BiTeO₄ (space group Cc) was studied in DFT (r2SCAN), where its length of lattice vector a equals 12.84 Å, its unit-cell parameter b equals 5.607 Å and its length of lattice vector c equals 10.29 Å.

Within DFT-PBEsol, the K₂MnHgCl₆ (110) surface (space group P-1) (t_film = 10.8 Å) (remark: not the ground state) is found to have an E_surf of 0.11 J m-2.

The (11-20) surface of RbKZn2P2 (space group P-3m1) (10.1 Å film) was studied in SCAN+rVV10, where its electron affinity χ equals 2.33 eV.

Selenium incorporated on the oxygen sublattice in β-PbO₂ (1/16 substitution) was studied in DFT-PBEsol, where its calculated energy gap between occupied and unoccupied states equals 0.094 eV.

Within DFT (LDA), platinum incorporated on the germanium sublattice in argutite (GeO₂) (1/8 substitution) (remark: doubtful: it includes the strain energy of another functional's geometry) is found to have a substitutional energy of 3.58 eV.

Carbon incorporated on the nitrogen sublattice in Ti₆N (space group P-31m) (1/4 substitution) was studied in N12, where its density of states N(E) averaged over approximately EF ± 0.4 eV equals 1.107 states/eV per atom.

the AuCu₅Sn₆ (11-20) surface (space group R-3) (t_film = 7.2 Å) was studied in DFT (r2SCAN), where its average nearest-neighbor distance ⟨dNN⟩ equals 2.554 Å, its film thickness (nucleus to nucleus) equals 5.627 Å and its smallest interatomic separation equals 2.464 Å.

Within r2SCAN+SOC, the (100) surface of TiNb7 (space group I4/mmm) (4.6 Å film) (remark: doubtful: it includes the strain energy of another functional's geometry) is found to have an E_surf of 2.17 J m-2.

Within hybrid DFT (HSE06), a neutral missing silver atom in Ca₂RhAgN (space group P4/mmm) (supercell of 30 atoms) is found to have a density of states N(E) averaged over approximately EF ± 0.4 eV of 0.323 states/eV per atom.

Within HISS, CsLaTe₂ (space group R3m) is found to have an electron effective mass m* of 0.55 mₑ.

Indium incorporated on the mercury sublattice in Rb₂K₂HgP₂ (space group R-3m) (1/4 substitution) was studied in PBEsol+D3(BJ) (remark: doubtful), where its total spin moment per cell equals 0.212 Bohr magnetons and its highest spin magnetic moment among all atomic sites equals 0.011 Bohr magnetons.

the VTlF₂ (11-20) surface (space group R-3m) (t_film = 6.5 Å) was studied in CHGNet 0.3.0 (machine-learned potential), where its E_surf equals 0.46 J m-2.

A free-standing 2D crystal of InGa₂Te₂Se (space group Cm) (2 monolayers) was studied in rev-vdW-DF2, where its electron effective mass m* equals 0.23 mₑ.

Within PET-OMat-S (machine-learned potential), a neutral Ag vacancy (site 1 of 2) in MnAu12Ag3 (space group P4/mmm) (32-atom cell, from the pure elements) is found to have a defect formation enthalpy ΔHf of 0.55 eV.

the Cu₂SnP₂ (11-20) surface (space group P-3m1) (t_film = 3.8 Å) was studied in optPBE-vdW, where its calculated band gap Eg equals 0.00 eV.

Within DFT (r2SCAN), cadmium incorporated on the niobium sublattice in NbAs (space group I4₁md) (1/18 substitution) (remark: doubtful) is found to have a substitutional energy of 3.39 eV.

Ba₃Sr₃Bi₂SbCl₃ (space group Cm) was studied in HISS, where its longitudinal acoustic velocity (polycrystalline average) equals 2.185 km/s, its vt (polycrystal) equals 1.237 km/s and its Debye temperature derived from elastic moduli equals 121.1 K.

Within DFT-PBEsol, the Pd₂AuSn₄ (10-11) surface (space group R-3m) (t_film = 11.2 Å) is found to have an E_surf of 0.75 J m-2.

the AgCuAu₂Sn₂ (001) surface (space group Immm) (t_film = 6.8 Å) was studied in rev-vdW-DF2 (remark: doubtful), where its density of states N(E) averaged over approximately EF ± 0.2 eV equals 0.608 states/eV per atom.

Within DFT (r2SCAN), Ni₁₂CrGe₅ (space group P-62m) (large pair separation) is found to have a density of states N(E) averaged over approximately EF ± 0.4 eV of 0.659 states/eV per atom, a DOS spin polarization near EF of 11.94 %, a total spin moment per cell of 8.516 Bohr magnetons, a highest spin magnetic moment among all atomic sites of 3.041 Bohr magnetons and a defect–defect interaction energy (negative if attractive) of 0.119 eV.

Within DFT (r2SCAN), chlorine incorporated on the tellurium sublattice (next to 2 Cd and 2 Mg) in ordered Mg₀.₇₅Cd₀.₂₅Te (space group P-4m2) (1/16 substitution) is found to have a length of lattice vector a of 4.571 Å, a length of lattice vector c of 13.05 Å, an average of the 4 shortest interatomic distances from the doping site of 2.821 Å and a change in average atomic volume of -0.147 %.

Within PBEsol+DMFT, TiTaRuCo (space group Pmmm) is found to have a maximum long-time d-shell magnetic moment in the paramagnetic phase of 0.872 Bohr magnetons and a maximum short-time (τ = 0) d-shell moment of 1.590 Bohr magnetons.

Within hybrid DFT (HSE06), chromium incorporated on the niobium sublattice in Nb₂Cu₃Si (space group P6₃/mmc) (1/12 substitution) is found to have a substitutional energy of 0.24 eV.

Within r2SCAN+D3(BJ), arsenic incorporated on the sulfur sublattice in Ga₄TeSe₂S (space group P3m1) (1/4 substitution) (remark: doubtful) is found to have a total spin moment per cell of 0.399 Bohr magnetons and a highest spin magnetic moment among all atomic sites of 0.048 Bohr magnetons.

YInSn (space group P3m1) was studied in hybrid DFT (HSE06), where its calculated band gap Eg equals 0.00 eV.

Platinum incorporated on the nickel sublattice in half-Heusler TiNiSb (1/8 substitution) was studied in TM, where its density of states N(E) averaged over approximately EF ± 0.4 eV equals 1.156 states/eV per atom.

Within DFT (r2SCAN), ScBi2S4Cl (space group C2/m) is found to have an electron effective mass m* of 0.45 mₑ.

Within r2SCAN+rVV10, the CoSn₂ (101) surface (space group I4/mcm) (t_film = 10.2 Å) is found to have a density of states N(E) averaged over approximately EF ± 0.2 eV of 0.670 states/eV per atom.

Within MACE-MPA-0+D3(BJ) (machine-learned potential), calcium incorporated on the copper sublattice in chalcopyrite CuInS₂ (space group I-42d) (1/8 substitution) is found to have a substitutional energy of -2.35 eV.

HfZrSn₂Se₈ (space group P-1) was studied in optB86b-vdW, where its density of states N(E) averaged over approximately EF ± 0.4 eV equals 0.312 states/eV per atom.

Within SCAN+rVV10, Sc₂HfRu₃ (space group P4/mmm) is found to have a density of states N(E) averaged over approximately EF ± 0.2 eV of 0.540 states/eV per atom.

Cadmium incorporated on the indium sublattice in 3R-AgInO₂ (1/7 substitution) was studied in r2SCAN+D4, where its substitutional energy equals 2.60 eV.